Calculated properties

Crystal & Case & Method & Remark & Result \\
\hline
amorphous SiO2 with 4.1 OH per nm² & reaction O-[C3H9Si]* + AlHMe2 → O-AlHMe* + [C3H9Si]Me (AlHMe2 = hydridodimethylaluminium) at a full inhibitor layer of (dimethylamino)trimethylsilane (bound by SiMe3(NMe2) + H* → SiC3H9* + C2H7N; 2.8 per nm²), 1.45 nm² cell & r2SCAN+rVV10 & one patch of a glass that a learned potential made; the slab has a lower form & net Bader charge of the reacting O atom at the TS -1.72 e; net Bader charge of the reacting Si atom at the TS 2.88 e; net Bader charge of the reacting Al atom at the TS 2.43 e; net Bader charge of the reacting C atom at the TS -0.76 e \\
amorphous HfO2 with 6.7 OH per nm² & reaction O-H* + Hf(NMe2)4 → O-Hf(NMe2)3* + HNMe2 (Hf(NMe2)4 = tetrakis(dimethylamido)hafnium) at a full inhibitor layer of butyltrihydroxysilane (bound by Si(nBu)(OH)3 + OH* → SiC4H11O3* + H2O; 4.2 per nm²), less one molecule per cell,, 1.19 nm² cell & r2SCAN+rVV10 & one patch of a glass that a learned potential made; the inhibitors move aside, over an unknown barrier; the reference layer relaxed to a lower form & net Bader charge of the reacting O atom at the TS -1.33 e; net Bader charge of the reacting H atom at the TS 0.54 e; net Bader charge of the reacting Hf atom at the TS 2.45 e; net Bader charge of the reacting N atom at the TS -1.26 e \\
wz-CoO(0001) with 5.7 bridging OH nm⁻², as a model of the native oxide on cobalt & reaction O-H* + MoO2Cl2 → O-MoO2Cl* + HCl at a full inhibitor layer of butylphosphonic acid (bound by BuPO3H2 → PC4H10O3* + H*; 2.8 per nm²), slab cell with a surface area of 1.40 nm² & r2SCAN+rVV10 & an unconfirmed saddle; its electronic state is in doubt & net Bader charge of the reacting O atom at the TS -1.26 e; net Bader charge of the reacting H atom at the TS 0.60 e; net Bader charge of the reacting Mo atom at the TS 2.43 e; net Bader charge of the reacting Cl atom at the TS -0.72 e \\